Simulation summary

Compound & Case & Theory & Remark & Principal component of A(¹⁷⁷Hf) with the smallest absolute value [MHz] & ¹⁷⁷Hf HFC principal value Aii (second largest in magnitude) [MHz] & Largest-magnitude principal value of the ¹⁷⁷Hf hyperfine tensor [MHz] \\
\hline
baddeleyite-type hafnium(IV) oxide & Ni(i) defect, charge -1, spin 1/2, about C1 symmetry, nucleus: Hf with 7 O at 2.04 to 2.29 Å, 4.24 Å from the atom with the most spin & hybrid DFT (HSE06) & hardly checked against measurements for such a metal; this charge is never the stable one; the orbital term is left out, and may be large; the isotropic part lacks core polarization & 40.1 & 41.0 & 43.8 \\